Computed values

isolated slab with 8 metal-atom layers built from bulk ferroelectric Pca21 ZrO2 in the (011) orientation, polar direction c, surface excess of 3 O per 38 Å² on each side, as peroxo species
functional: PBEsol on r²SCAN+rVV10 geometries
remark: not checked against measurements
difference in vacuum energy level, positively poled face minus negatively poled face: -0.95 eV